Calculated properties

CaSiF6·2H2O in P2_1/c / HSE06 / computed band gap 8.95 eV
MgMn5O9F in P1 / r²SCAN+U / log moment slope with log volume 0.10 / hydrostatic bulk modulus 59.1 GPa
Mg3NiO4 in Cmmm / HSE06 / computed least direct gap 5.40 eV
ScPdSb in P6_3mc / r2SCAN / mean Bader basin volume (Sc) 11.8 Å³ / mean Bader basin volume (Pd) 22.1 Å³ / mean Bader basin volume (Sb) 27.3 Å³
Mg2In8Sn in P4/mmm / r2SCAN / states at the Fermi level per eV per atom of its element (In 5s) 0.14 / states at the Fermi level per eV per atom of its element (In 5p) 0.31 / states at the Fermi level per eV per atom of its element (Sn 5s) 0.099 / states at the Fermi level per eV per atom of its element (Sn 5p) 0.42
MgVBO4 in Cmcm / HSE06 / computed least direct gap 3.34 eV
Nb15Rh in Pm-3m / r2SCAN / permittivity at 633 nm (ε1) -8.3 / permittivity at 633 nm (ε2) 27
CsV2SbO8 in P-3 / r2SCAN / formation energy -2.27 eV per atom
YPdSi2 in Cmcm / r2SCAN / nearest neighbours (Pd–Si) 2.38 Å / nearest neighbours (Si–Si) 2.38 Å / nearest neighbours (Y–Si) 3.08 Å
Hf8Ni3Ag in P4/mmm / r2SCAN / field gradient Vzz (Ag) -5.71 ×10²¹ V/m² / field gradient's asymmetry (Ag) 0.00
A15 V3Rh / r2SCAN / interband ε2 (0.5 eV) 96 / interband ε2 (0.75 eV) 94 / interband ε2 (1 eV) 53 / interband ε2 (1.25 eV) 55 / interband ε2 (1.5 eV) 64 / interband ε2 (2 eV) 39
BaSr2Ag2Sn2 in R-3m / r2SCAN / plasma frequency 0.88 eV / rms Fermi velocity 3.00 ×10⁵ m/s / resistivity times mean free path 202 ×10⁻¹⁶ Ω m² / lowest plasma frequency 0.82 eV / highest plasma frequency 0.92 eV / resistivity times mean free path along best axis 192 ×10⁻¹⁶ Ω m²